DFT results

crystal & space group & theory & result \\
\hline
Pd14 Pt1 Zn1 & Amm2 & r2SCAN & density of states at the Fermi level with spin-orbit coupling 1.26 per eV per atom \\
La8Sb3AsTe4 & R-3m & r2SCAN+rVV10 & La 5d electron count per atom (filled states) 2.1; La 4f electron count per atom (filled states) 0.2; mean energy of the filled lanthanum 4f states measured from the Fermi level -2.07 eV; Sb 5s electron count per atom (filled states) 1.5; mean energy of the filled antimony 5s states measured from the Fermi level -9.29 eV; Sb 5p electron count per atom (filled states) 3.7 \\
Ba6Ca2Ru3TaO18 & Cm & r2SCAN & m_e* along b 1.4 m_e \\
As1 Se3 Te4 Y8 & R-3m & r2SCAN+rVV10 & free-carrier plasma frequency 3.09 eV; Fermi velocity v_F (rms) 5.00 ×10⁵ m/s; product of electrical resistivity ρ and carrier mean free path λ 28.8 ×10⁻¹⁶ Ω m²; smallest principal plasma frequency 2.28 eV; largest principal value of ω_p 3.43 eV; product of bulk resistivity and mean free path (ρ_0λ) along the optimal axis 23.9 ×10⁻¹⁶ Ω m² \\
Cr5 Fe1 V6 & Immm & r2SCAN & free-carrier plasma frequency 4.91 eV; Fermi velocity v_F (rms) 3.96 ×10⁵ m/s; product of electrical resistivity ρ and carrier mean free path λ 9.09 ×10⁻¹⁶ Ω m²; smallest principal plasma frequency 4.55 eV; largest principal value of ω_p 5.43 eV; product of bulk resistivity and mean free path (ρ_0λ) along the optimal axis 7.63 ×10⁻¹⁶ Ω m² \\
Ca2 Pt7 Si12 & P-3 & r2SCAN & mean net atomic charge of Ca from Bader analysis 1.42 e; mean net atomic charge of Pt from Bader analysis -1.80 e; mean net atomic charge of Si from Bader analysis 0.81 e \\
YMnCo & Imma & r2SCAN & Y 4d electron count per atom (filled states) 2.4; mean energy of the filled yttrium 4d states measured from the Fermi level -1.86 eV; Mn 3d electron count per atom (filled states) 5.7; mean energy of the filled manganese 3d states measured from the Fermi level -2.24 eV; Co 3d electron count per atom (filled states) 7.8; mean energy of the filled cobalt 3d states measured from the Fermi level -1.95 eV \\
Ag1 Nb1 O6 Te1 & P-31c & r2SCAN & average Bader volume per Ag atom 19.0 Å³; average Bader volume per Nb atom 9.2 Å³; average Bader volume per Te atom 8.7 Å³; average Bader volume per O atom 14.4 Å³ \\
Sb6 Sc5 Zr1 & C2/m & r2SCAN+rVV10 & free-carrier plasma frequency 3.24 eV; Fermi velocity v_F (rms) 6.40 ×10⁵ m/s; product of electrical resistivity ρ and carrier mean free path λ 30.4 ×10⁻¹⁶ Ω m²; smallest principal plasma frequency 3.18 eV; largest principal value of ω_p 3.30 eV; product of bulk resistivity and mean free path (ρ_0λ) along the optimal axis 29.1 ×10⁻¹⁶ Ω m² \\
Nb4 Se8 Sn1 & C2/m & r2SCAN+rVV10 & Fermi-level DOS projected onto Sn 5s orbitals (per eV per Sn atom) 0.016; Fermi-level DOS projected onto Sn 5p orbitals (per eV per Sn atom) 0.21; Fermi-level DOS projected onto Nb 4d orbitals (per eV per Nb atom) 1.11; Fermi-level DOS projected onto Se 4p orbitals (per eV per Se atom) 0.16 \\
C₂₁H₁₉N₃O₄ & P1 & r2SCAN+rVV10 & elastic constant C11 19.4 GPa; elastic constant C12 9.8 GPa; elastic constant C13 11.2 GPa; elastic constant C22 21.4 GPa; elastic constant C23 14.2 GPa; elastic constant C33 17.0 GPa \\
Ca2 Ge3 Mn1 Ni4 & P-4m2 & r2SCAN & ρ × λ (worst axis) 70.8 ×10⁻¹⁶ Ω m² \\